## amorphous In-Zn-O with In:Zn = 2:1, Zn atom (bonded to 4 O; 3.94 Å from the defect) at an O vacancy holding one H (charge +1; as H on metal; the missing O was bonded to 3 In and 1 Zn; nearest metals In at 2.3 Å, In at 2.4 Å, In at 2.4 Å, Zn at 2.7 Å and In at 2.9 Å)
r2SCAN results
remark: not checked against measurements; a learned potential made the glass; the structure isn't a minimum in HSE06; includes a lasting rearrangement of the glass; without the cell's charged background, about 0.2 eV higher per unit of positive charge; with the core hole its sign may differ
initial-state zinc 1s core-electron binding energy minus its mean value in the film without defects: 0.39 eV
Zn 1s binding energy shift without final-state effects, relative to the same atom in the absence of the defect: -0.13 eV

## non-crystalline In–Ga–Zn oxide with [In]:[Ga]:[Zn] = 3:1:1, Zn atom (neighbours O at 1.91, 1.93 and 1.94 Å; nearest metal Zn at 3.14 Å; 2.66 Å from the defect) at an O vacancy (charge +2; the missing O was bonded to 3 In and 1 Zn; nearest metals In at 2.2 Å, In at 2.4 Å, Zn at 2.7 Å, In at 2.7 Å and Zn at 2.9 Å)
r2SCAN results
remark: not checked against measurements; a learned potential made the glass; without the cell's charged background, about 0.2 eV higher per unit of positive charge; with the core hole its sign may differ
initial-state zinc 1s core-electron binding energy minus its mean value in the film without defects: 0.78 eV
Zn 1s binding energy shift without final-state effects, relative to the same atom in the absence of the defect: 0.80 eV

## amorphous Ga-Zn-O with Ga:Zn = 2:1, Zn atom (bonded to 3 O; 3.92 Å from the defect) at an O vacancy (charge +2; the missing O was bonded to 2 Ga and 1 Zn; nearest metals Ga at 2.3 Å, Zn at 2.3 Å, Ga at 2.4 Å, Ga at 3.1 Å and Ga at 3.4 Å)
r2SCAN results
remark: not checked against measurements; a learned potential made the glass; without the cell's charged background, about 0.2 eV higher per unit of positive charge; with the core hole its sign may differ
initial-state zinc 1s core-electron binding energy minus its mean value in the film without defects: 0.92 eV
Zn 1s binding energy shift without final-state effects, relative to the same atom in the absence of the defect: 0.14 eV

## non-crystalline In–Ga–Zn oxide with [In]:[Ga]:[Zn] = 1:3:6, Zn atom (bonded to 5 O; 3.20 Å from the defect) at interstitial H (charge -1; as H on metal; nearest metals Zn at 1.7 Å, Ga at 1.9 Å, Ga at 2.8 Å, In at 2.8 Å and Zn at 2.9 Å)
r2SCAN results
remark: not checked against measurements; a learned potential made the glass; usually not the lowest form at this charge; without the cell's charged background, about 0.2 eV higher per unit of positive charge; with the core hole its sign may differ
initial-state zinc 1s core-electron binding energy minus its mean value in the film without defects: -0.20 eV
Zn 1s binding energy shift without final-state effects, relative to the same atom in the absence of the defect: 0.09 eV

## amorphous In-Zn oxide (In:Zn = 1:2), Zn atom (bonded to 5 O; 3.59 Å from the defect) at an O vacancy with one H 4.2 Å away (charge -1; as H on metal; the missing O was bonded to 2 In and 2 Zn; the metals nearest to the vacant site are In at 1.6 Å, Zn at 2.0 Å, Zn at 2.5 Å, In at 3.1 Å and Zn at 3.3 Å)
r2SCAN results
remark: not checked against measurements; a learned potential made the glass; it may ionize in a larger cell; metals trap two of the electrons, and in HSE06 such forms are almost never as stable as charge +1; without the cell's charged background, about 0.2 eV higher per unit of positive charge; with the core hole its sign may differ
initial-state zinc 1s core-electron binding energy minus its mean value in the film without defects: -0.22 eV
Zn 1s binding energy shift without final-state effects, relative to the same atom in the absence of the defect: 0.03 eV

## non-crystalline In–Ga–Zn oxide with [In]:[Ga]:[Zn] = 3:2:1, Zn atom (bonded to 4 O; 2.98 Å from the defect) at an O vacancy holding one H (charge +1; as H on metal; the missing O was bonded to 1 In, 2 Ga and 1 Zn; nearest metals Ga at 1.8 Å, In at 2.0 Å, Ga at 2.6 Å, Zn at 3.1 Å and Ga at 3.2 Å)
r2SCAN results
remark: not checked against measurements; a learned potential made the glass; without the cell's charged background, about 0.2 eV higher per unit of positive charge; with the core hole its sign may differ
initial-state zinc 1s core-electron binding energy minus its mean value in the film without defects: 0.26 eV
Zn 1s binding energy shift without final-state effects, relative to the same atom in the absence of the defect: 0.31 eV

## non-crystalline In–Ga–Zn oxide with [In]:[Ga]:[Zn] = 2:1:2, Zn atom (neighbours O at 1.90, 1.97 and 1.99 Å; H at 1.84 Å; nearest metal In at 2.97 Å; 1.84 Å from the defect) at an O vacancy holding two H (charge +2; as one H on metal and a hydroxyl; the missing O was bonded to 3 In and 1 Zn; nearest metals Zn at 1.9 Å, In at 2.1 Å, In at 2.2 Å, Ga at 3.7 Å and In at 3.8 Å)
r2SCAN results
remark: not checked against measurements; a learned potential made the glass; without the cell's charged background, about 0.2 eV higher per unit of positive charge; with the core hole its sign may differ
initial-state zinc 1s core-electron binding energy minus its mean value in the film without defects: 0.98 eV
Zn 1s binding energy shift without final-state effects, relative to the same atom in the absence of the defect: 0.81 eV

## amorphous In-Ga-Zn oxide (In:Ga:Zn = 5:1:6), Zn atom (bonded to 5 O; 2.65 Å from the defect) at an O vacancy holding two H (charge +2; as one H on metal and a hydroxyl; the missing O was bonded to 4 Zn; nearest metals Zn at 1.9 Å, Zn at 1.9 Å, Zn at 2.0 Å, Zn at 2.0 Å and Ga at 3.6 Å)
r2SCAN results
remark: not checked against measurements; a learned potential made the glass; without the cell's charged background, about 0.2 eV higher per unit of positive charge; with the core hole its sign may differ
initial-state zinc 1s core-electron binding energy minus its mean value in the film without defects: 0.24 eV
Zn 1s binding energy shift without final-state effects, relative to the same atom in the absence of the defect: 0.21 eV

## non-crystalline In–Ga–Zn oxide with [In]:[Ga]:[Zn] = 1:1:2, Zn atom (bonded to 4 O; to 5 O without the defect; 2.43 Å from the defect) at an O vacancy (charge +2; the missing O was bonded to 1 Ga and 3 Zn; nearest metals Zn at 1.7 Å, Zn at 2.4 Å, Ga at 2.4 Å, Zn at 3.0 Å and Ga at 3.3 Å)
r2SCAN results
remark: not checked against measurements; a learned potential made the glass; includes a lasting rearrangement of the glass; without the cell's charged background, about 0.2 eV higher per unit of positive charge; with the core hole its sign may differ
initial-state zinc 1s core-electron binding energy minus its mean value in the film without defects: 0.33 eV
Zn 1s binding energy shift without final-state effects, relative to the same atom in the absence of the defect: -0.08 eV

## amorphous In-Zn-O with In:Zn = 5:1, Zn atom (neighbours O at 1.92, 1.96 and 1.99 Å; H at 1.77 Å; nearest metal Zn at 2.80 Å; 1.77 Å from the defect) at an O vacancy holding one H (charge +1; as H on metal; the missing O was bonded to 1 In and 2 Zn; nearest metals Zn at 1.8 Å, Zn at 1.9 Å, In at 2.0 Å, In at 3.2 Å and In at 3.7 Å)
r2SCAN results
remark: not checked against measurements; a learned potential made the glass; without the cell's charged background, about 0.2 eV higher per unit of positive charge; with the core hole its sign may differ
initial-state zinc 1s core-electron binding energy minus its mean value in the film without defects: 0.69 eV
Zn 1s binding energy shift without final-state effects, relative to the same atom in the absence of the defect: 1.12 eV

## amorphous In-Zn-O with In:Zn = 1:3, Zn atom (bonded to 4 O; 2.49 Å from the defect) at interstitial H (charge -1; as a hydroxyl; nearest metals In at 2.5 Å, Zn at 2.5 Å, Zn at 2.6 Å, Zn at 2.6 Å and Zn at 2.7 Å)
r2SCAN results
remark: not checked against measurements; a learned potential made the glass; it may ionize in a larger cell; metals trap two of the electrons, and in HSE06 such forms are almost never as stable as charge +1; includes a lasting rearrangement of the glass; without the cell's charged background, about 0.2 eV higher per unit of positive charge; with the core hole its sign may differ
initial-state zinc 1s core-electron binding energy minus its mean value in the film without defects: -0.19 eV
Zn 1s binding energy shift without final-state effects, relative to the same atom in the absence of the defect: 0.12 eV

## amorphous In-Zn-O with In:Zn = 1:5, Zn atom (bonded to 4 O; to 5 O without the defect; 2.34 Å from the defect) at an O vacancy holding one H (charge +1; as H on metal; the missing O was bonded to 2 In and 2 Zn; nearest metals Zn at 2.0 Å, In at 2.2 Å, Zn at 2.3 Å, In at 2.4 Å and In at 2.8 Å)
r2SCAN results
remark: not checked against measurements; a learned potential made the glass; without the cell's charged background, about 0.2 eV higher per unit of positive charge; with the core hole its sign may differ
initial-state zinc 1s core-electron binding energy minus its mean value in the film without defects: 0.00 eV
Zn 1s binding energy shift without final-state effects, relative to the same atom in the absence of the defect: 0.47 eV